Simulation summary

| formula | system | functional | remark | result |
|---|---|---|---|---|
| initially bare Al(110), then modified (added O: 1.1 per nm²) | recoil ejection of AlO from the surface, kick along the outward normal to the group AlO as a whole with ligands that it shared with its neighbours, which has 6 Al-Al and 2 O-Al bonds to the surface and whose Al lies 0.43 Å below the highest atom, 0.90 nm² cell at 0 K, one trajectory after a recoil of 6.105 eV, the departing fragment being the kicked atoms with any ligands that hung on them, less any that have broken away | r²SCAN molecular dynamics | - | fragment magnetic moment from atomic-sphere integration, t = 103.42 fs 0.00 Bohr magnetons; fragment magnetic moment from atomic-sphere integration, t = 127.47 fs 0.00 Bohr magnetons; fragment magnetic moment from atomic-sphere integration, t = 186.27 fs 0.00 Bohr magnetons |
| m-HfO2(-111) surface, modified from bare by replacing O with 2 Cl (0.8 nm⁻²) | recoil ejection of HfCl from the surface, Hf at z_top − 2.45 Å (z_top = highest atom), HfCl kicked as one unit along the outward normal with its shared ligands, bonded to the surface via 6 Hf-O and 1 Cl-Hf, A = 1.31 nm², T = 0 K, 19.76 eV recoil, single trajectory, fragment = kicked atoms + ligands that went with them − any that came off | r²SCAN molecular dynamics | - | fragment magnetic moment from atomic-sphere integration, t = 288.62 fs 0.00 Bohr magnetons |
| amorphous InGaZnO4 slab, bare before O was replaced by 2 Br at 3.4 per nm² | recoil ejection of InBr from the surface, 8.879 eV recoil of InBr as a whole along the outward surface normal, 3 In-O and 2 In-Br bonds to the surface, In 1.86 Å below the highest atom, 1.16 nm² cell, 0 K, single trajectory, departing fragment = kicked atoms plus any ligands still attached, minus any atoms that broke away | r²SCAN molecular dynamics | a learned potential made the glass | fragment magnetic moment from atomic-sphere integration, t = 20.04 fs 0.00 Bohr magnetons; fragment magnetic moment from atomic-sphere integration, t = 38.04 fs 0.00 Bohr magnetons; fragment magnetic moment from atomic-sphere integration, t = 59.04 fs 0.00 Bohr magnetons; fragment magnetic moment from atomic-sphere integration, t = 86.04 fs 0.00 Bohr magnetons; fragment magnetic moment from atomic-sphere integration, t = 116.04 fs 0.00 Bohr magnetons; fragment magnetic moment from atomic-sphere integration, t = 152.04 fs 0.17 Bohr magnetons |